DFT results

Crystal & Symmetry & Functional & Result \\
\hline
FeTe3O7Cl & P21/c & r²SCAN+U+rVV10 & elastic modulus c44 30.3 GPa; elastic modulus c55 21.3 GPa; elastic modulus c66 20.3 GPa; elastic modulus c15 -0.1 GPa; elastic modulus c25 -2.6 GPa; elastic modulus c35 0.2 GPa \\
Ca2Pd7 & R-3m & r2SCAN meta-GGA & 3d-projected local density of states at the Fermi level per eV per calcium atom 0.11; 4d-projected local density of states at the Fermi level per eV per palladium atom 0.85 \\
Sc6NiRh5 & Immm & r2SCAN meta-GGA & bulk modulus 144 GPa \\
Tl6UO12 & R-3 & r²SCAN with spin–orbit coupling & band gap Eg including spin-orbit coupling (r2SCAN) 0.47 eV \\
Hf2TiN2 & C2/m & r2SCAN meta-GGA & plasma frequency 3.33 eV; √⟨v_F²⟩ 3.84 ×10⁵ m/s; λ × ρ0 19.0 ×10⁻¹⁶ Ω m²; lowest plasma frequency ωp 2.53 eV; largest principal value of ωp 4.04 eV; ρλ product along the best axis 14.4 ×10⁻¹⁶ Ω m² \\
Na2CaUCl8 & P2/m & r²SCAN+U & modulus of the U atomic spin moment with SO coupling 1.76 μB; spin contribution to the total magnetic moment with SOC 1.89 μB per formula unit \\
Bi2SbTe3 & P-3m1 & r²SCAN+rVV10 & bulk modulus 33 GPa \\
K2Mn3(HPO3)4 & R-3m & HSE06 hybrid DFT & maximum absolute local magnetic moment on Mn (atomic-sphere integration) 4.32 μB \\